First-principles data

* tetragonal ScPtPdZn (I-4m2), neutral Pt vacancy, 32-atom cell: PBEsol density of states within about 0.4 eV of the Fermi level 0.409 states/eV per atom
* cubic Rh3Sn (Pm-3m), substitutional In impurity at the Sn site, 1 in 8: PBEsol density of states within about 0.4 eV of the Fermi level 1.087 states/eV per atom
* orthorhombic Ba4Ag3Ga (Pmm2), neutral Ba vacancy (next to 3 Ag and 4 Ga), 32-atom cell: PBEsol density of states within about 0.4 eV of the Fermi level 0.781 states/eV per atom
* trigonal InAl2 (P-3m1), substitutional Ge impurity at the Al site, 1 in 18: r²SCAN density of states within about 0.4 eV of the Fermi level 0.390 states/eV per atom
* trigonal Au7In6Sb2 (P-3m1), neutral O at an interstitial site, 45-atom cell: HSE06 density of states within about 0.4 eV of the Fermi level 0.303 states/eV per atom
* Ca2RhNi3Sb4 (C222), Pd substituting for Ni (4-fold site), 1 in 9: rev-vdW-DF2 density of states within about 0.4 eV of the Fermi level 0.586 states/eV per atom
* monoclinic Hf2SnSe6 (C2/m), neutral Se interstitial, 27-atom cell: rVV10 density of states within about 0.4 eV of the Fermi level 0.198 states/eV per atom
* tetragonal Nb6NiCu (I4/mmm), neutral Cu vacancy, 32-atom cell: r²SCAN density of states within about 0.4 eV of the Fermi level 0.946 states/eV per atom
* cubic MgRh2 (Fd-3m), substitutional Pb impurity at the Mg site, 12.5% Pb: optB88-vdW density of states within about 0.4 eV of the Fermi level 1.089 states/eV per atom
* orthorhombic dicobalt silicide, substitutional Al impurity at the Co site (site 2 of 2), 1 in 16: HSE06 (remark: doubtful: the cells may differ in a second way, such as a distortion that only some of them made, so their differences needn't come from the stated change) density of states within about 0.4 eV of the Fermi level 0.175 states/eV per atom, spin polarisation near the Fermi level 36.83 %, net spin moment of the cell 16.08 μB, largest spin moment on one atom 1.970 μB
* trigonal Au4AgCu2Sn5 (P3m1), neutral Ag on the Sn site (site 5 of 5), 36-atom cell: PBEsol density of states within about 0.4 eV of the Fermi level 0.369 states/eV per atom
* YPt2Ge2 (P4/nmm), neutral Ge vacancy (5-fold site), 30-atom cell: vdW-DF3-opt2 density of states within about 0.4 eV of the Fermi level 0.520 states/eV per atom
* trigonal ZrTa2Pt2Se10 (P-3m1): HSE06+D3(BJ) density of states within about 0.4 eV of the Fermi level 0.231 states/eV per atom
* monoclinic Sc4SiAsS2 (P2/m), substitutional P impurity at the As site, 1 in 4: LDA density of states within about 0.4 eV of the Fermi level 0.301 states/eV per atom
* PdNi7 (Fm-3m), neutral Ni vacancy (next to 12 Ni), 32-atom cell: HSE12s (remark: doubtful: the run may have ended in a false, metastable or unconverged electronic or spin state) density of states within about 0.4 eV of the Fermi level 0.292 states/eV per atom, spin polarisation near the Fermi level -32.12 %, net spin moment of the cell 30.27 μB, largest spin moment on one atom 1.233 μB
* SrCoNiP2 (I-4m2), neutral P-on-Ni antisite, 25-atom cell: r²SCAN density of states within about 0.4 eV of the Fermi level 0.583 states/eV per atom, spin polarisation near the Fermi level -8.64 %, net spin moment of the cell 2.673 μB, largest spin moment on one atom 0.962 μB
* δ-MoN (P63mc), Cr substituting for Mo (site 1 of 2), 1 in 16: LDA density of states within about 0.4 eV of the Fermi level 0.411 states/eV per atom
* 6R-TaSe2 (R3m): HSE06 density of states within about 0.4 eV of the Fermi level 0.454 states/eV per atom
* monoclinic Pt2Te3 (C2/m), substitutional Ag impurity at the Pt site (next to 6 Te), 1 in 12: PBEsol density of states within about 0.4 eV of the Fermi level 0.396 states/eV per atom
* La14InSn (P4/mmm), neutral La vacancy (site 5 of 5), 32-atom cell: HSE06 density of states within about 0.4 eV of the Fermi level 1.049 states/eV per atom
* tetragonal Nb6WRh (I4/mmm), substitutional Ni impurity at the Rh site, 1 in 4: r²SCAN density of states within about 0.4 eV of the Fermi level 0.788 states/eV per atom
* monoclinic Ca2Pt6Pd2P (Cm), substitutional Au impurity at the Pt site (8-fold site), 1 in 18: r²SCAN density of states within about 0.4 eV of the Fermi level 0.451 states/eV per atom
* cubic Ta3W5 (Im-3m), neutral W on the Ta site, 32-atom cell: HISS density of states within about 0.4 eV of the Fermi level 0.439 states/eV per atom
* tetragonal Ir2NiO6 (P4_2/mnm): LDA density of states within about 0.4 eV of the Fermi level 0.630 states/eV per atom, spin polarisation near the Fermi level 8.33 %, largest spin moment on one atom 0.802 μB